Simulation summary

Formula & Space group & System & Functional & Result \\
\hline
Mn2SiGe & P21 & +1.6% biaxial strain in the (001) plane, other dimensions held & DFT (PBEsol) & nearest-neighbor distance averaged over all atoms 2.323 Å; shortest Ge–neighbor distance in the first coordination shell 2.350 Å; longest Ge–neighbour distance in the first coordination sphere 2.881 Å \\
Ti$_{8}$Ge & I4/mmm & - & PET-MAD-S 1.6 (machine-learned potential) & elastic stiffness c44 63.72 GPa; Poisson's ratio (Voigt–Reuss–Hill average) 0.306; isotropic aggregate V$_{P}$ 5.607 km s⁻¹; isotropic aggregate V$_{S}$ 2.966 km s⁻¹; Debye temperature from elastic wave velocities 385.9 K \\
MoHf$_{4}$Se$_{5}$Te$_{5}$ & P3m1 & - & r2SCAN+rVV10 & cell volume per atom 27 Å³/atom \\
In3Al2P3Sb2 & Imm2 & - & r2SCAN meta-GGA & optical absorption threshold at 10 per micron 2.298 eV; power reflection coefficient at 589 nm 34.03 %; n(589 nm) 3.767; absorption index k at 589 nm 0.342; n(193 nm) 1.182; absorption index k at 193 nm 2.357 \\